DFT results

Compound  Space group  System  Method  Remark  E_surf [J/m^2]
CNNbTi(110) surface  I4₁md  film 7.7 angstroms in thickness  r²SCAN+SOC  doubtful: it includes the strain energy of another functional's geometry  3.15